r²SCAN+rVV10 run on (110) tetragonal La2AlSb4 surface (P-4m2, tetragonal) finished: surface energy per unit area = 0.79 J m-2